Calculated properties

formula; symmetry; system; functional; remark; result; expt.
tetragonal CdSn3S4; No. 123; -; GGA-PBEsol; without LO-TO splitting; top zone-centre optical mode 237 cm^-1; -
trigonal magnesium metaphosphate; No. 162; using the MgAs2O6 cell parameters; HSE06 hybrid DFT; -; "mean nearest-neighbour (NN) spacing 1.812 Å; average distance from the P site to its 6 nearest neighbors 1.757 Å"; -
triclinic SbAsN2O2; No. 1; -; vdW-DF-cx; -; volume 16.6 Å³ per atom; -
rhombohedral PtAlO2; No. 166; -; GGA-PBEsol; -; formation energy from the elements -2.03 eV atom⁻¹; -
orthorhombic WAlSe2S2; No. 65; -; WC; -; calculated band-gap energy 0.00 eV; -
orthorhombic aluminum niobate; No. 65; -1% equibiaxial strain in (100); r2SCAN meta-GGA; -; "energy relative to the unstrained structure 4.366 meV atom⁻¹; ⟨σ_∥⟩ (tension positive) -6.663 GPa"; -
tetragonal CsNaOsO4; No. 82; -1.5% biaxial (100) strain at constant perpendicular cell length; r2SCAN meta-GGA; -; static relative permittivity 4.3; -
trigonal BaNiBiO6; No. 149; -; r2SCAN meta-GGA; -; lowest zone-center optical phonon frequency (negative if imaginary) 83.09 cm^-1; -
trigonal Hg3SnS2Te2; No. 156; external pressure of 6 GPa; r²SCAN+SOC; -; electronic DOS in a window of about ±0.2 eV centered on the Fermi energy 0.156 states/eV per atom; -
orthorhombic ordered K2Si0.5Ge0.5Sb2; No. 23; -; r2SCAN meta-GGA; -; volume 36.8 Å³ per atom; -
Mg2SeTe; I-42d; at 1.5 GPa; DFT-LDA; -; calculated band-gap energy 2.26 eV; -
orthorhombic Ba4P2O; No. 64; -; HISS+SOC; -; volume 31.5 Å³ per atom; -
orthorhombic ditungsten carbide; No. 58; -; mBEEF; -; volume 12.2 Å³ per atom; -
Ag2CaPbBr6; R3; -; LC-ωPBE+SOC; -; volume 30.9 Å³ per atom; -
orthorhombic ScCuSe2; No. 62; -; PET-OMat-S (machine-learned potential); -; "lowest zone-center optical phonon frequency (negative if imaginary) 42.71 cm^-1; average lattice thermal conductivity at 300 K 1.210 W/m-K; direction-averaged lattice contribution to the thermal conductivity at 300 K with every element isotopically pure 1.213 W/m-K"; -
rhombohedral InGa6P5As2; No. 160; under uniaxial strain of -2.25% in the [11-20] direction; GGA-PBEsol; -; "energy relative to the unstrained structure 4.240 meV atom⁻¹; longitudinal stress in uniaxial tension (+) or compression (−) -2.837 GPa"; -
cubic K2SCl6; No. 225; -; GGA-PBEsol; -; formation energy from the elements -1.07 eV atom⁻¹; -
rhombohedral SrNiCuSi; No. 160; -; r2SCAN meta-GGA; -; intrinsic resistivity at 300 K 12.0 μΩ-cm; -
tetragonal Ta3Cu2; No. 139; -; BEEF-vdW; -; volume 16.1 Å³ per atom; -
Lu2InGe; Amm2; -; SevenNet-0 (machine-learned potential); -; formation energy from the elements -0.60 eV atom⁻¹; -
tetragonal ordered Ta0.75Nb0.25Rh; No. 139; -; PET-OMat-S (machine-learned potential); -; volume 15.9 Å³ per atom; -
rhombohedral Zn3In2Te2; No. 166; -; SevenNet-0 (machine-learned potential); doubtful: it relaxed to a cell whose proportions differ from the given one's by over 8%; "G_H 4.19 GPa; aggregate Young's modulus Y (VRH) 11.97 GPa; C11 34.28 GPa; C12 29.99 GPa; C13 20.08 GPa; C33 39.16 GPa"; -
BeZnS2; R3m; +0.8% biaxial strain in the (0001) plane; HSE06+BSE; -; n(589 nm) with excitonic effects 2.516; -
tetragonal beryllium sulfate; No. 82; -; GGA-PBEsol; -; "a 4.528 Å; unit-cell edge length c 6.931 Å; ρ 2.456 g/cm3; mean nearest-neighbour (NN) spacing 1.505 Å; shortest O nearest-neighbour distance 1.481 Å; maximum distance from O to its first-shell neighbors 1.623 Å"; a = 4.493, c = 6.894 Å (tetragonal), density 2.43 g/cm³ (printed as specific gravity)
orthorhombic KAu2PSe4; No. 23; external pressure of 1.5 GPa; PET-OMat-S (machine-learned potential); -; volume 27.2 Å³ per atom; -
InGaB2N4; I-42m; -; DFT-LDA; -; "average high-frequency dielectric constant 6.236; polarization-averaged long-wavelength refractive index 2.497; birefringence Δn (n_e − n_o) 0.109"; -
monoclinic SbNTe; No. 14; +3% biaxial (001) strain at constant perpendicular cell length; GW (G0W0 from r²SCAN); -; calculated band-gap energy 1.72 eV; -
V2Mo3; Fmmm; -; GGA-PBEsol; -; calculated band-gap energy 0.00 eV; -
tetragonal ordered ZnSe0.125Te0.875; No. 111; -; GGA-PBEsol; doubtful; "average high-frequency dielectric constant 8.926; average lattice thermal conductivity at 300 K 13.12 W/m-K; lattice thermal conductivity perpendicular to the c axis at 300 K 13.26 W/m-K; phonon thermal conductivity along the c-axis at 300 K 12.82 W/m-K; direction-averaged lattice contribution to the thermal conductivity at 300 K with every element isotopically pure 13.50 W/m-K; polarization-averaged long-wavelength refractive index 2.988"; -
hexagonal La2Cu2GeGa; No. 187; -; r2SCAN meta-GGA; -; formation energy from the elements -0.60 eV atom⁻¹; -
orthorhombic CdMg2S2Se; No. 44; -; r²SCAN+D4; doubtful; reciprocal of the direction-averaged inverse hole effective mass 0.862 m_e; -
F; Fmmm; at 1 GPa; HSE06+D3; -; ρ 2.205 g/cm3; F2 (solid) at ambient pressure: density 1.9 g/cm³